When PdF2 [No. 61] is calculated with r²SCAN, the computed band gap volume deformation potential is 1.70 eV and the computed V(∂Eg^dir/∂V) is 0.88 eV.
When AgAu2F8 [No. 5] is calculated with r²SCAN, the computed band gap volume deformation potential is 1.47 eV, the computed V(∂Eg^dir/∂V) is 2.01 eV and the volume scaling exponent of the magnetic moment is 0.09.
When ScInSeS [No. 160] is calculated with r²SCAN, the computed band gap volume deformation potential is 7.72 eV and the computed V(∂Eg^dir/∂V) is 5.25 eV.
When AgRuF7 [P21/c] is calculated with r²SCAN, the computed band gap volume deformation potential is 0.15 eV, the computed V(∂Eg^dir/∂V) is 0.15 eV and the volume scaling exponent of the magnetic moment is -0.01.